Computed values

La2InGa in P4/mmm, (102) surface, ending in La2InGa over La2InGa by r²SCAN => surface energy 0.8 J/m²
corundum-type indium oxide, substitutional N impurity at the O site ($\mathrm{N_{O}}$) by HSE06 => transition level above valence band (+3/+2) 1.09 eV, transition level below conduction band (+3/+2) 1.65 eV, transition level above valence band (0/-1) 2.16 eV, transition level below conduction band (0/-1) 0.58 eV
disilicon dinitride oxide in Cmc2$_{1}$, no. 36, substitutional Zn impurity at the Si site ($\mathrm{Zn_{Si}}$) by HSE06 => transition level above valence band (0/-1) 1.20 eV, transition level below conduction band (0/-1) 5.39 eV, transition level above valence band (-1/-2) 1.92 eV, transition level below conduction band (-1/-2) 4.67 eV
Ta$_{2}$Pt$_{3}$Se$_{8}$ in Pbam, no. 55, vacant Pt site ($\mathrm{Va_{Pt}}$), Wyckoff position 2a (0, 0, 0) by r2SCAN with HSE06 band edges (remark: further charges may be stable) => unpaired electrons (charge +2) 0.00, unpaired electrons (charge 0) 2, unpaired electrons (charge -1) 1, unpaired electrons (charge -2) 0.00
Ce$_{2}$NiSiI$_{2}$ in P3m1, no. 156 by r2SCAN+rVV10 => energy above hull 0.0 meV/atom, cohesive energy 4.76 eV/atom, density 5.90 g/cm³, formation energy with spin-orbit coupling -1.201 eV/atom
wolframite-type scandium tantalate, substitutional F impurity at the O site ($\mathrm{F_{O}}$), 4g site at (0.24, 0.12, 0.59), under growth conditions most favorable to the defect by r2SCAN with HSE06 band edges => formation energy with Fermi level in mid gap -0.80 eV
wurtzite GaN in P63mc, O on N's site next to Si on Ga's site by r²SCAN => binding energy (positive if they attract) (O_N(+1) + Si_Ga(+1) → O_N–Si_Ga(+2)) -0.75 eV
SmCu2Ge2 in I4/mmm, tetragonal, (101) facet, terminated by half a layer of Sm over Cu by r²SCAN => surface energy 1.4 J/m²